Calculated properties

gas-phase reaction ZrEt4 → ZrHEt3 + C2H4 by transition-state theory on ωB97M(2)//ωB97M-V (remark: not checked against measurements; the saddle lies below the separated products) -> base-10 logarithm of the high-pressure limiting rate constant (in s⁻¹) at 200 °C -0.2, base-10 logarithm of the high-pressure limiting rate constant (in s⁻¹) at 300 °C 1.8, base-10 logarithm of the high-pressure limiting rate constant (in s⁻¹) at 400 °C 3.3
HfCp(NMe2)3 adsorbed on a free monolayer of MoS2, undissociated, 0.72 molecules/nm² by r2SCAN+rVV10 -> deformation energy of the surface 0.00 eV, adsorbate strain energy (distortion/interaction analysis) 0.04 eV, interaction energy of the deformed adsorbate and surface -0.78 eV, nonlocal vdW term of the adsorption energy -0.63 eV
wurtzite MgO with 2 Be for Mg in 16 formula units, configuration: lowest-energy found, stress: none, space group: Pm by HSE06 on r2SCAN+rVV10 geometries (remark: not checked against measurements; the wurtzite cell's phonons weren't tested) -> computed band-gap energy 5.19 eV
V_OH defect (one H inside an O vacancy) in a-In-Ga-Zn-O with In:Ga:Zn = 2:1:3 by HSE06 (relaxed in HSE06) (remark: a learned potential made the glass; not checked against measurements) -> site-to-site standard deviation of the H incorporation energy into the vacancy from H2 gas, per H, q = 0 (empty) and q = +1 (filled), E_F at the CBM 0.47 eV, site-to-site standard deviation of the H incorporation energy into the vacancy from H2 gas, per H, q = +2 (empty) and q = +1 (filled), E_F at the CBM 0.44 eV
gaseous Ti(CF3)Cl3, name: trichloro(trifluoromethyl)titanium by ωB97M-V without VV10//ωB97X-D3(BJ) -> μ_tot 1.56 D
hydroxylated tetragonal SrTiO3(001), SrO-ended, with 3.3 OH that bridge two Sr and 3.3 lattice OH per nm², etch step *Sr + *OH + HI(g) → *Sr-I + H2O(g) (HI turning OH into H2O, with its I going to Sr), in-plane supercell area: 1.21 nm2 by RPBE//r2SCAN+rVV10 (remark: not checked against measurements; the surface is metastable, as it has a lower form) -> overall reaction energy, separated reactants to separated products -1.16 eV
ZrCl4 + bare rutile SnO2(110) system, undissociated, 0.78 molecules/nm² by ωB97M-V//r2SCAN+rVV10 (remark: not checked against measurements; partly dissociated, with a bond stretched by over 18%; depends on the slab's thickness; at best metastable, as a reacted form is lower in r2SCAN+rVV10) -> adsorption energy E_ads (negative = exothermic) -3.60 eV
(101) face of α-cristobalite (SiO2) bearing 4.9 single silanols (≡Si–OH) per square nanometre, reaction O-SiHCl2* + NH2 → O-SiCl2* + NH3 (hydrogen abstraction by a radical; following O-H* + SiHCl3 → O-SiHCl2* + HCl; the grafted Si is bonded to one O of the surface), computational cell spanning 1.63 nm^2 by HSE06-D3(BJ)//r2SCAN+rVV10 -> computed thin-slab band gap including surface states before the reaction 7.79 eV, position of the slab's highest filled level on the vacuum scale prior to the reaction step -9.00 eV, vacuum-referenced LUMO level of the slab prior to the reaction -1.21 eV, computed thin-slab band gap including surface states at the transition state 3.65 eV, computed band gap of the thin slab after the reaction step (surface states included, any gas-phase product removed) 3.08 eV, highest occupied orbital energy E_HOMO of the reacted slab (vacuum level at zero, any gaseous product desorbed) -6.77 eV
am-Ga2O3, O atom (bonded to 3 Ga; 3.27 Å from the defect) at interstitial H (charge +1; as a hydroxyl; nearest metals Ga at 2.4 Å, Ga at 2.4 Å, Ga at 2.7 Å, Ga at 2.7 Å and Ga at 2.7 Å) by LAK on r2SCAN geometries (remark: such values missed their lab check; a learned potential made the glass) -> C_Q (e²qQ/h) of ¹⁷O 5.61 MHz
bare amorphous HfO2, MoCl5 adsorbed, 1.19 nm² cell by r2SCAN+rVV10 (remark: one patch of a glass that a learned potential made) -> nearest-neighbor distance from the molecule's Mo to surface O 1.86 angstrom, nearest-neighbor distance from the molecule's Cl to surface Hf 2.57 angstrom, adsorption-induced elongation of the molecule's longest-stretched Mo-Cl bond 16 %, net Bader charge of the adsorbed molecule -0.37 e
the aqueous equilibrium [Au(H2O)4]³⁺ + C2H7NO ⇌ [Au(C2H7NO)(H2O)3]³⁺ + H2O, ligand, in any protonation state: ethanolamine by ωB97M-V/SMD//B3LYP-D4 with 12 explicit outer waters (remark: this method missed its lab check; the method's mean absolute error on like measurements is 1.8 log units) -> base-10 logarithm of the binding constant K at 25 °C 14.4, standard reaction free energy ΔG° at 25 °C -82.2 kJ/mol
bare Mo(110) surface, reaction Mo(CO)6 → Mo(CO)5* + CO* at a full inhibitor layer of butanoic acid (bound by nPrCOOH → C4H7O* + O* + ½ H2; 3.9 per nm²), 1.54 nm² periodic slab model by optB88-vdW//r2SCAN+rVV10 (remark: not checked against measurements; an unconfirmed saddle; the inhibitors move aside, over an unknown barrier) -> E_TS relative to the separated reactants 1.31 eV, activation barrier relative to the adsorbed state 1.93 eV, TS energy on the inhibited surface relative to that on the uninhibited surface, each at its best site 5.62 eV
hexagonal La2O3 (P-3m1), C on O's site, charge -1, spin 1/2, on the O site with 6 La at a mean 2.73 Å, about D3d symmetry, nucleus: C with 6 La at 2.73 to 2.74 Å, part of the defect and with the most spin by HSE06 -> ¹³C hyperfine tensor eigenvalue with the smallest absolute value -38.9 MHz, ¹³C hyperfine principal value A_2 (intermediate in magnitude) -38.9 MHz, ¹³C hyperfine tensor eigenvalue with the largest absolute value 127 MHz, core contribution to A_iso(¹³C) -68.1 MHz
reduced-density amorphous InGaZnO4 (ρ = 5.53 g cm⁻³), Zn atom (bonded to 4 O; 3.85 Å from the defect) at interstitial H (charge +1; as a hydroxyl; nearest metals In at 2.6 Å, In at 2.6 Å, Ga at 2.8 Å, Zn at 3.1 Å and In at 3.1 Å) by r2SCAN (remark: such values missed their lab check; a learned potential made the glass; includes a lasting rearrangement of the glass) -> ⁶⁷Zn quadrupole coupling C_Q (eQV_zz/h) -8.9 MHz, EFG asymmetry parameter η 0.42
Si4O5N2 in non-crystalline form, one Kr atom, transition state at the bottleneck of one cell, in a ring of 8 Si, 4 N and 4 O atoms, centered 1.77 Å from the nearest atom of the unperturbed glass, shortest contact Kr–O 2.53 Å by r2SCAN+rVV10 (remark: a learned potential made the glass) -> net Bader charge of the krypton atom 0.03 e, maximum atomic displacement of the glass 0.85 angstrom, glass strain energy 2.06 eV
the gas-phase reaction PH2 → PH + H by r2SCAN-D4//PBE0-D3(BJ) -> bond dissociation enthalpy (BDE) at 298 K 320.7 kJ/mol
the reaction Ti(N(CH3)2)CpN* + H* → TiCpN* + HN(CH3)2* on N/Ti-terminated TiN(100) by RPBE//rev-vdW-DF2 (remark: the saddle is only one stage's, and another may be higher; DFT didn't follow the whole path) -> reaction barrier referenced to the separately adsorbed reactants 0.83 eV
the gas-phase dissociation InClI⁻ → InI⁻ + Cl by ωB97M-V//ωB97X-D3(BJ) (remark: not checked against measurements) -> dissociation energy (T = 0 K) 4.66 eV
gaseous BMe(NEtMe), name: (ethylmethylamido)(methyl)boron by r2SCAN-D4//ωB97X-D3(BJ) (remark: not checked against measurements; more diffuse functions might bind the anion more; the ion is at best metastable) -> electron affinity E(optimized neutral) − E(optimized anion) -0.27 eV, VDE of the anion -0.06 eV
hydroxylated MgO(111), with 13.1 bridging OH per nm², Cl atom (bonded to Ti; accepting an H bond from O; one of 4 alike) of intact adsorbed TiCl4, coverage 1.09 per nm² by HSE06 ΔSCF on r2SCAN+rVV10 geometries (remark: not checked against measurements; a bond of the surface opens) -> Cl 2p3/2 core-level shift (CLS) from the line of Cl bound to Ti in gas-phase TiCl4 -5.08 eV
BaRu2P2 (I4/mmm, No. 139), crystal structure from r2SCAN by LAK -> average carrier speed at the Fermi level 5.37 ×10⁵ m/s
a-Al2O3 with OH coverage of 7.2 nm⁻², O atom (in C2F3O2; bonded to C, and to Al of the surface) of reacted CF3COOH (split into C2F3O2 (on Al) and H (on O)), coverage 0.90 × 10¹⁴ cm⁻² by PBEsol ΔSCF on r2SCAN+rVV10 geometries (remark: its lab check passed, but had no case like this; one small patch, and a learned potential made the glass; the surface is metastable, as it has a lower form; other products may be lower) -> BE(O 1s) relative to E_vac of the surface prior to adsorption (single-line experimental calibration) 537.91 eV, binding energy offset of the oxygen 1s photoemission peak from the substrate's own peak 1.87 eV
gas-phase reaction Nb(NtBu)F3 → Nb(NtBu)F2 + F by r2SCAN-D4//PBE0-D3(BJ) (remark: not checked against measurements) -> bond dissociation enthalpy (BDE) at 298 K 606.1 kJ/mol
amorphous Ta2O5 with 4.7×10¹⁴ OH/cm², reaction O-H* + HfCl4 → O-HfCl3* + HCl at a full inhibitor layer of butylphosphonic acid (bound by BuPO3H2 + OH* → PC4H10O3* + H2O; 4.7 per nm²), less one molecule per cell,, 1.27 nm² periodic slab model by optB88-vdW//r2SCAN+rVV10 (remark: not checked against measurements; an unconfirmed saddle; one patch of a glass that a learned potential made; the reference layer relaxed to a lower form; the slab has a lower form) -> E_TS relative to the separated reactants 0.54 eV, activation barrier relative to the adsorbed state 2.19 eV, TS energy on the inhibited surface relative to that on the uninhibited surface, each at its best site 1.87 eV
reaction Ir(C2H4)2Cp(g) + 2 Al(CH3)3(g) → IrAl(s) + AlCp(g) + 7/2 C2H4(g) + 3 CH4(g) by optB88-vdW//rev-vdW-DF2 (remark: this method missed its lab check, putting depositions too far uphill) -> reaction energy (electronic) -1.60 eV, ΔG at 200 °C with each gas at 1 bar -4.13 eV, ΔG at 300 °C with each gas at 1 bar -4.63 eV, ΔG at 400 °C with each gas at 1 bar -5.12 eV
otherwise H-passivated 4H-SiC(000-1) surface with bilayer-high steps, reaction SiH2(g) → SiH2* (addition to dangling bonds; the Si atom bridges the two sites) at two neighbouring atoms of a step's edge (bare Si and bare Si), 2.62 nm² simulation cell by RPBE//r2SCAN+rVV10 (remark: r2SCAN+rVV10 missed its lab check on barriers; a spin crossing wasn't calculated; the saddle may be that of another motion) -> E_a from the adsorbed state 0.02 eV, reverse barrier 1.58 eV
monolayer of PtSe2 stacked on an identically oriented SnS2 monolayer in the AbC AbC arrangement, stacking notation starts at the bottom, capitals mark anions, common in-plane lattice imposed on the layers by r2SCAN+rVV10 (remark: not checked against measurements) -> d_int (distance between the layers' facing atomic planes) 3.031 angstrom, electrostatic potential jump from the vacuum below to the vacuum above -70.4 mV, interlayer shear mode of rigid layers 17.4 1/cm, out-of-plane rigid-layer mode frequency 26.2 1/cm, electron transfer from the bottom layer to the top layer 1.16 ×10¹² cm⁻²
antiparallel stack of one upper CdBr2 layer and one lower InSe layer with the AbbA AcB stacking pattern, stacking notation starts at the bottom, capitals mark anions, common in-plane lattice imposed on the layers by rev-vdW-DF2 (remark: not checked against measurements) -> electrostatic potential jump from the vacuum below to the vacuum above 20.6 mV
amorphous In-Ga-Zn oxide (In:Ga:Zn = 10:1:1), Ga atom (neighbours O at 1.78, 1.80 and 1.86 Å; nearest metal Zn at 3.01 Å; 1.8 Å from the defect) at an O vacancy (charge +1; the missing O was bonded to 2 Ga and 1 Zn; nearest metals Ga at 1.8 Å, Ga at 1.9 Å, Zn at 2.1 Å, Ga at 3.2 Å and In at 3.5 Å) by LAK on r2SCAN geometries (remark: a learned potential made the glass; it may ionize in a larger cell; this form is never the stable one in HSE06) -> s-channel spin population in the atom's projector augmented-wave sphere 0.031 electrons, p component of the local spin magnetization in the PAW sphere 0.048 electrons, n_d↑ − n_d↓ in the atom's PAW sphere 0.011 electrons
oxygen interstitial (O_i) in amorphous In-Ga oxide with In:Ga = 2:1, peroxide-type site, coordination in charge state 0: O_a (Ga 1.90 Å, In 2.28 Å), O_b (Ga 1.89 Å, In 2.48 Å), Fermi level: CBM, reference: ½O2 by HSE06 (remark: a learned potential made the glass; not checked against measurements, and a related check on crystals missed; a single hole may be bound too weakly; one site in one model; a lower form of another sort isn't counted) -> defect formation energy, q = -1 0.58 eV
diamond cubic Si, Sc interstitial defect, charge 0, spin 3/2, about Td symmetry, nucleus: Si with 4 Si at 2.35 Å, 9.73 Å from the atom with the most spin, mean of 12 alike by r2SCAN on HSE06 geometries (remark: the ground state is unsure; sensitive to the k-mesh; the isotropic part lacks core polarization) -> ²⁹Si isotropic hyperfine coupling constant -3.48 MHz, anisotropic HF interaction constant b for ²⁹Si (defined by A∥ = a + 2b) -0.06 MHz
zinc-blende InAs (F-43m), Mg on In's site, charge -1, no free-carrier scattering by HSE06 (partly with r2SCAN force constants) + T-matrix and Boltzmann transport (remark: the same calculation in r2SCAN missed its lab check on dopants that give free carriers; the defect's scattering is probably a little low; the change in the bonds probably reaches beyond the atoms calculated) -> defect concentration at which κ_latt(300 K) is 10% below its defect-free value 2.3e+19 cm⁻³, defect concentration at which κ_latt(300 K) is 50% below its defect-free value 3.5e+20 cm⁻³